Computed values

IrNb₆W (#38), W_Ir⁰ center, 32-atom cell by PBEsol -> density of states within about 0.4 eV of the Fermi energy 0.770 states/eV per atom
Ti2AlSn (P4/mmm) by OFR2 -> density of states within about 0.4 eV of the Fermi energy 0.725 states/eV per atom
ErAu2In (Fm-3m), neutral In vacancy, 32-atom cell by PBEsol -> density of states within about 0.4 eV of the Fermi energy 1.594 states/eV per atom, spin polarization near E_F -74.45 %, net spin magnetic moment per cell 20.41 Bohr magnetons, maximum site-projected spin moment 2.539 Bohr magnetons
Al₂GaN₃Zr₆ (#12) by PBEsol -> density of states within about 0.4 eV of the Fermi energy 0.376 states/eV per atom, isotropic shear modulus μ (Hill approximation) 85.11 GPa, E_VRH 214.2 GPa, max. Γ phonon freq. (computed cell) 530.8 1/cm, mixing energy relative to Zr₂GaN and Zr₂AlN in the R-3m structure 3.586 meV per atom, Poisson's ratio (Voigt–Reuss–Hill average) 0.259
Pt₃Ti₅ (#193), Pt_Ti⁰ center (15-fold site), 32-atom cell by r2SCAN -> density of states within about 0.4 eV of the Fermi energy 0.964 states/eV per atom
ordered Ta₀.₈₁₂₅Nb₀.₁₈₇₅ (#38), v_Ta⁰ center (site 2 of 7), 32-atom cell by HISS (remark: doubtful) -> density of states within about 0.4 eV of the Fermi energy 0.927 states/eV per atom
CNb₂Sb (#166), v_Sb⁰ center, 28-atom cell by PBEsol -> density of states within about 0.4 eV of the Fermi energy 0.698 states/eV per atom
In₃MoZr₄ (#123), Hf_Zr center (13-fold site), 1 in 16 by OFR2 -> density of states within about 0.4 eV of the Fermi energy 0.646 states/eV per atom
Mo₃NbS₃Se₅ (#8), v_Mo⁰ center (next to 2 S and 4 Se), 24-atom cell by r²SCAN-L -> density of states within about 0.4 eV of the Fermi energy 0.490 states/eV per atom
B₃InP₄ (#115), Se_P center (next to 4 B), 25% Se by r2SCAN -> density of states within about 0.4 eV of the Fermi energy 0.300 states/eV per atom
Ag₅Au₄InSn₂ (#156), Zn_Sn center (site 1 of 2), 1 in 8 by r²SCAN+SOC -> density of states within about 0.4 eV of the Fermi energy 0.288 states/eV per atom
Co₄FeHf (#216) by LDA -> density of states within about 0.4 eV of the Fermi energy 1.360 states/eV per atom, spin polarization near E_F -57.74 %, maximum site-projected spin moment 2.676 Bohr magnetons
MnCo2Ge (Fm-3m), Cr substituting for Mn, 25% Cr by MS-PBEl -> density of states within about 0.4 eV of the Fermi energy 0.337 states/eV per atom, spin polarization near E_F 91.65 %, net spin magnetic moment per cell 19 Bohr magnetons, maximum site-projected spin moment 3.166 Bohr magnetons
MoTe₈TiW₂ (#187), Oᵢ⁰ center, 36-atom cell by r2SCAN -> density of states within about 0.4 eV of the Fermi energy 0.268 states/eV per atom
C₇Hf₅Ti₂ (#2), Ti_Hf⁰ center (site 1 of 3), 42-atom cell by LDA -> density of states within about 0.4 eV of the Fermi energy 0.161 states/eV per atom
Al₃CoSc₄ (#123) by PBEsol -> density of states within about 0.4 eV of the Fermi energy 0.520 states/eV per atom, spin polarization near E_F 3.85 %, maximum site-projected spin moment 0.823 Bohr magnetons
Ca₃RhZn₃ (#2) by HSE06 -> density of states within about 0.4 eV of the Fermi energy 0.481 states/eV per atom
NbNi₇ (#187), Au_Ni center (site 3 of 3), 1 in 21 by r2SCAN -> density of states within about 0.4 eV of the Fermi energy 1.292 states/eV per atom
Ta₂V₃W (#166), Va_Ta⁰ center, 24-atom cell by HSE06 -> density of states within about 0.4 eV of the Fermi energy 0.711 states/eV per atom
CRu₃Zr (#221), Ta_Zr center, 1 in 8 by SCAN -> density of states within about 0.4 eV of the Fermi energy 0.300 states/eV per atom
Al₅CuMn₄ (#123) by PBEsol -> density of states within about 0.4 eV of the Fermi energy 0.538 states/eV per atom, spin polarization near E_F -33.29 %, maximum site-projected spin moment 2.263 Bohr magnetons
Pd5CuAs (P4/mmm), neutral Cu-on-Pd antisite (12-fold site), 28-atom cell by HSE06 -> density of states within about 0.4 eV of the Fermi energy 0.333 states/eV per atom
AlPt₄Sc₂Si (#38), Ag_Pt center (next to 2 Al, 4 Pt, 4 Sc and 1 Si), 1 in 24 by r2SCAN -> density of states within about 0.4 eV of the Fermi energy 0.307 states/eV per atom
Ag₄Al₃Sr₂Zn (#115), Tl_Al center (4-fold site), 1 in 12 by HISS -> density of states within about 0.4 eV of the Fermi energy 0.429 states/eV per atom